Simulation summary

- MoCl2 adsorbed on Si-terminated hexagonal MoSi2(10-11): rev-vdW-DF2 (remark: a bond is so stretched that an adsorbate may be little more than its pieces; some starts fell apart, so it may be short-lived) d_min(Mo–Si), adsorbate Mo to surface Si 2.30 Å, shortest adsorbate-surface Mo-Mo bond length 2.64 Å, d_min(Cl–Si), adsorbate Cl to surface Si 2.13 Å, length of the Mo–Cl bond in the adsorbed state 2.29 Å